[B3LYP-D4/C-PCM] oxidation of the Si–Ge bond in SiGe (modeled by the cluster Si(GeH3)3-GeH3) by H2O2 combined with NH3 in aqueous solution, 3 further explicit waters, etchant at 1 mol/L, its parts already together, multistep oxidation (remark: this method missed its lab check; ωB97M-V's barriers for Ge and SiGe are far above those from measured etch rates): increase in Gibbs energy at 25 °C across the pair of points setting the barrier in ωB97M-V = 94.1 kJ/mol
[B3LYP-D4/C-PCM] Ge-Ge bond oxidation by aqueous peracetic acid (Ge cluster model Ge(OH)F2-GeH3), 3 further explicit waters, etchant at 1 mol/L, multistep oxidation (remark: this method missed its lab check; B3LYP-D4 and ωB97M-V disagree, so the saddle may be misplaced; ωB97M-V's barriers for Ge and SiGe are far above those from measured etch rates): increase in Gibbs energy at 25 °C across the pair of points setting the barrier in ωB97M-V = 57.8 kJ/mol
[B3LYP-D4/C-PCM] Si–C bond cleavage by aqueous NH2O⁻ in the low-k organosilicate cluster model Si(OH)F2-CH3, 3 further explicit waters, etchant at 1 mol/L, associative path (remark: this method missed its lab check): increase in Gibbs energy at 25 °C across the pair of points setting the barrier in ωB97M-V = 139.5 kJ/mol
[B3LYP-D4/C-PCM] HF2⁻-induced splitting of the Si–Si linkage in SiF3-SiH3 (a molecular model of silicon) in water with NH4⁺ present, 3 further explicit waters, etchant at 1 mol/L, its parts already together, associative path (remark: this method missed its lab check): increase in Gibbs energy at 25 °C across the pair of points setting the barrier in ωB97M-V = 84.6 kJ/mol
[B3LYP-D4/C-PCM] aqueous cleavage of the Si-Si bond of Si(NH2)3-SiH3 (a cluster model of silicon-rich nitride) by water, 3 further explicit waters, in pure water, associative path (remark: this method missed its lab check): increase in Gibbs energy at 25 °C across the pair of points setting the barrier in ωB97M-V = 71.5 kJ/mol
[B3LYP-D4/C-PCM] aqueous cleavage of the Si-H bond of SiH2(CH3)-H (a cluster model of hydrogen-rich SiC or SiCO) by HF, 3 further explicit waters, etchant at 1 mol/L, direct path with no adduct (remark: this method missed its lab check): increase in Gibbs energy at 25 °C across the pair of points setting the barrier in ωB97M-V = 111.2 kJ/mol
[B3LYP-D4/C-PCM] Si–N bond scission by N(CH3)4⁺/OH⁻ in water for the Si(OH)2F-NHSiH3 cluster model of silicon nitride, 3 further explicit waters, etchant at 1 mol/L, its parts already together, associative path (remark: this method missed its lab check; ωB97M-V's Si-N barriers are far below those from measured etch rates): increase in Gibbs energy at 25 °C across the pair of points setting the barrier in ωB97M-V = 73.1 kJ/mol
[B3LYP-D4/C-PCM] Ti(OH)3-OSi(OH)3 (cluster model of titanium silicate) undergoing acid hydrolysis of its Ti-O bond by H3O⁺ in water, 3 further explicit waters, etchant at 1 mol/L, hydrolysis (remark: this method missed its lab check; the metal has fewer neighbors than in many solids, so may react far more easily than its film; the metal may hold too few waters; ωB97M-V's barriers on metals are below measured ones; forms with a further bridge, which can be much lower, were left out): increase in Gibbs energy at 25 °C across the pair of points setting the barrier in ωB97M-V = 29.5 kJ/mol
[B3LYP-D4/C-PCM] wet-etch step in which aqueous HF2⁻ breaks the Si-O bond of the SiGe cluster model Si(GeH3)3-OH, 3 further explicit waters, etchant at 1 mol/L, associative path (remark: this method missed its lab check): increase in Gibbs energy at 25 °C across the pair of points setting the barrier in ωB97M-V = 59.4 kJ/mol
[B3LYP-D4/C-PCM] aqueous cleavage of the Ge-Ge bond of GeH3-GeH3 (a cluster model of germanium) by NH2O⁻, 3 further explicit waters, etchant at 1 mol/L, direct path with no adduct (remark: this method missed its lab check; ωB97M-V's barriers for Ge and SiGe are far above those from measured etch rates): increase in Gibbs energy at 25 °C across the pair of points setting the barrier in ωB97M-V = 125.3 kJ/mol
[B3LYP-D4/C-PCM] Si–N bond cleavage in SiF3-NHCH3 (a cluster model of SiCN) by HF in aqueous solution, 3 further explicit waters, etchant at 1 mol/L, associative path (remark: this method missed its lab check; ωB97M-V's Si-N barriers are far below those from measured etch rates): increase in Gibbs energy at 25 °C across the pair of points setting the barrier in ωB97M-V = 78.1 kJ/mol
[B3LYP-D4/C-PCM] Si–Si bond breaking in Si(OH)3–SiH2CH3 by HF2⁻ in aqueous medium, a molecular model of carbon-doped silicon, 3 further explicit waters, etchant at 1 mol/L, associative path (remark: this method missed its lab check): increase in Gibbs energy at 25 °C across the pair of points setting the barrier in ωB97M-V = 113.6 kJ/mol
[B3LYP-D4/C-PCM] the aqueous cleavage of the Sn-N bond of SnF3-NHSn(OH)3 (a cluster model of the oxidised surface of a nitride of Sn) by F⁻, 3 further explicit waters, etchant at 1 mol/L, a path on which the metal first binds the new group (remark: this method missed its lab check; a lower path may exist; the metal has fewer neighbors than in many solids, so may react far more easily than its film; the metal may hold too few waters; ωB97M-V's barriers on metals are below measured ones; forms with a further bridge, which can be much lower, were left out): increase in Gibbs energy at 25 °C across the pair of points setting the barrier in ωB97M-V = 114.3 kJ/mol
[B3LYP-D4/C-PCM] the aqueous cleavage of the Si-N bond of Si(NHSiH3)(NH2)2-NH2 (a cluster model of silicon nitride) by OH⁻ with N(CH3)4⁺, 3 further explicit waters, etchant at 1 mol/L, its parts already together, associative path (remark: this method missed its lab check; ωB97M-V's Si-N barriers are far below those from measured etch rates): increase in Gibbs energy at 25 °C across the pair of points setting the barrier in ωB97M-V = 75.0 kJ/mol
[B3LYP-D4/C-PCM] aqueous oxidation of the Si-H bond of SiH2(SiH3)-H (a cluster model of silicon) by H2O2 with HF, 3 further explicit waters, etchant at 1 mol/L, its parts already together, multistep oxidation (remark: this method missed its lab check): increase in Gibbs energy at 25 °C across the pair of points setting the barrier in ωB97M-V = 148.4 kJ/mol
[B3LYP-D4/C-PCM] wet-chemical oxidation of the germanium–silicon bond in Ge(OH)F2–SiH3 (SiGe cluster model) by aqueous peracetic acid, 3 further explicit waters, etchant at 1 mol/L, multistep oxidation (remark: this method missed its lab check; B3LYP-D4 and ωB97M-V disagree, so the saddle may be misplaced; ωB97M-V's barriers for Ge and SiGe are far above those from measured etch rates): increase in Gibbs energy at 25 °C across the pair of points setting the barrier in ωB97M-V = 30.7 kJ/mol